Simulation summary

monoclinic HfO₂, pair made of zirconium substituting for hafnium and calcium substituting for hafnium, charge -1, spin 1/2, about C1 symmetry, nucleus: Hf with 7 O at 1.97 to 2.27 Å, 2.12 Å from the atom with the most spin / r2SCAN on HSE06 geometries (remark: this charge is never the stable one; the isotropic part lacks core polarization) / A_iso(¹⁷⁷Hf) -19.2 MHz / dipolar ¹⁷⁷Hf hyperfine coupling constant T (A∥ = a_iso + 2T) 1.85 MHz